CaAgNa$_{2}$Br$_{5}$ (space group Cmc2$_{1}$)
functional: r2SCAN+rVV10
mean Bader basin volume (Na): 10.5 Å³
mean Bader basin volume (Ag): 23.2 Å³
mean Bader basin volume (Ca): 13.4 Å³
mean Bader basin volume (Br): 40.3 Å³

Sn$_{4}$Au$_{3}$PdSr$_{2}$ (space group P$\bar{4}$m2)
functional: r2SCAN
mean Bader basin volume (Sr): 20.2 Å³
mean Bader basin volume (Pd): 23.7 Å³
mean Bader basin volume (Au): 28.5 Å³
mean Bader basin volume (Sn): 24.3 Å³

Na$_{3}$FeAsO$_{7}$B (space group P2$_{1}$/m)
functional: r2SCAN+U
mean Bader basin volume (Na): 8.7 Å³
mean Bader basin volume (Fe): 7.9 Å³
mean Bader basin volume (B): 1.8 Å³
mean Bader basin volume (As): 7.7 Å³
mean Bader basin volume (O): 16.5 Å³

Pt$_{3}$TaMg$_{2}$Sb$_{3}$ (space group Cc)
functional: r2SCAN
mean Bader basin volume (Mg): 6.0 Å³
mean Bader basin volume (Ta): 15.3 Å³
mean Bader basin volume (Pt): 27.2 Å³
mean Bader basin volume (Sb): 25.8 Å³

BaYBS4 (space group P21/m)
functional: r2SCAN
mean Bader basin volume (Ba): 26.4 Å³
mean Bader basin volume (Y): 14.5 Å³
mean Bader basin volume (B): 3.7 Å³
mean Bader basin volume (S): 27.7 Å³

α-Ni$_{2}$P$_{2}$O$_{7}$ (space group P2$_{1}$/c)
functional: r2SCAN+U
mean Bader basin volume (Ni): 9.7 Å³
mean Bader basin volume (P): 2.7 Å³
mean Bader basin volume (O): 13.4 Å³

Ac$_{2}$YK$_{3}$Te$_{6}$ (space group C2/m)
functional: r2SCAN+rVV10
mean Bader basin volume (K): 22.8 Å³
mean Bader basin volume (Y): 17.1 Å³
mean Bader basin volume (Ac): 27.5 Å³
mean Bader basin volume (Te): 54.3 Å³

CoRh2Pt (space group P4/mmm)
functional: r2SCAN
mean Bader basin volume (Co): 10.0 Å³
mean Bader basin volume (Rh): 14.1 Å³
mean Bader basin volume (Pt): 16.4 Å³

ScFe10Si2 (space group Immm)
functional: r2SCAN
mean Bader basin volume (Sc): 10.8 Å³
mean Bader basin volume (Fe): 12.2 Å³
mean Bader basin volume (Si): 14.7 Å³

Ga$_{2}$Ni$_{3}$Fe (space group P$\bar{3}$m1)
functional: r2SCAN
mean Bader basin volume (Fe): 10.7 Å³
mean Bader basin volume (Ni): 12.0 Å³
mean Bader basin volume (Ga): 11.9 Å³

C$_{20}$H$_{10}$F$_{6}$ (space group C2/c)
functional: r2SCAN+rVV10
mean Bader basin volume (C): 9.9 Å³
mean Bader basin volume (H): 6.8 Å³
mean Bader basin volume (F): 15.5 Å³

Zn$_{2}$PtNi$_{2}$ (space group C2/m)
functional: r2SCAN
mean Bader basin volume (Ni): 11.4 Å³
mean Bader basin volume (Pt): 18.1 Å³
mean Bader basin volume (Zn): 10.8 Å³

Au$_{2}$Sr$_{3}$Ba$_{2}$ (space group C2/m)
functional: r2SCAN
mean Bader basin volume (Ba): 43.5 Å³
mean Bader basin volume (Sr): 35.3 Å³
mean Bader basin volume (Au): 52.3 Å³

PuAgRb$_{2}$Br$_{6}$ (space group P2$_{1}$/c)
functional: r2SCAN+U
mean Bader basin volume (Rb): 29.7 Å³
mean Bader basin volume (Ag): 20.5 Å³
mean Bader basin volume (Pu): 21.4 Å³
mean Bader basin volume (Br): 40.8 Å³

ScNi5Al4 (space group P4/mmm)
functional: r2SCAN
mean Bader basin volume (Sc): 10.7 Å³
mean Bader basin volume (Ni): 18.0 Å³
mean Bader basin volume (Al): 5.9 Å³

InBa$_{2}$Ge$_{2}$ (space group C2/m)
functional: r2SCAN
mean Bader basin volume (Ba): 30.2 Å³
mean Bader basin volume (In): 33.3 Å³
mean Bader basin volume (Ge): 33.8 Å³

Zn$_{8}$Pt$_{4}$Y (space group I4/mmm)
functional: r2SCAN
mean Bader basin volume (Y): 15.5 Å³
mean Bader basin volume (Pt): 20.6 Å³
mean Bader basin volume (Zn): 13.4 Å³

Nb3TeI6Br (space group P3m1)
functional: r2SCAN+rVV10
mean Bader basin volume (Nb): 15.7 Å³
mean Bader basin volume (Te): 34.0 Å³
mean Bader basin volume (I): 39.0 Å³
mean Bader basin volume (Br): 33.0 Å³

Ba3YPd2O9 (space group P63/mmc)
functional: r2SCAN
mean Bader basin volume (Ba): 23.1 Å³
mean Bader basin volume (Y): 11.4 Å³
mean Bader basin volume (Pd): 10.3 Å³
mean Bader basin volume (O): 13.2 Å³

NiCaAs$_{2}$O$_{7}$ (space group P2$_{1}$/c)
functional: r2SCAN+U
mean Bader basin volume (Ca): 11.9 Å³
mean Bader basin volume (Ni): 10.3 Å³
mean Bader basin volume (As): 7.7 Å³
mean Bader basin volume (O): 14.9 Å³

Ni$_{4}$Cu$_{3}$CaO$_{12}$ (space group Im$\bar{3}$)
functional: r2SCAN+U
mean Bader basin volume (Ca): 10.4 Å³
mean Bader basin volume (Cu): 8.5 Å³
mean Bader basin volume (Ni): 7.1 Å³
mean Bader basin volume (O): 10.0 Å³

NiAsP (space group P2$_{1}$/c)
functional: r2SCAN
mean Bader basin volume (Ni): 11.0 Å³
mean Bader basin volume (As): 17.6 Å³
mean Bader basin volume (P): 16.3 Å³

BaMnCm$_{2}$S$_{5}$ (space group I4/mcm)
functional: r2SCAN
mean Bader basin volume (Ba): 26.0 Å³
mean Bader basin volume (Mn): 12.7 Å³
mean Bader basin volume (Cm): 18.9 Å³
mean Bader basin volume (S): 26.5 Å³

Al$_{17}$Zn$_{12}$ (space group I$\bar{4}$3m)
functional: r2SCAN
mean Bader basin volume (Zn): 17.1 Å³
mean Bader basin volume (Al): 14.4 Å³